orthorhombic BaSbAs in Amm2 (at 4.5 GPa) was studied in DFT (LDA) (remark: doubtful), where its density of states within about 0.2 eV of the Fermi level equals 0.331 states/eV per atom.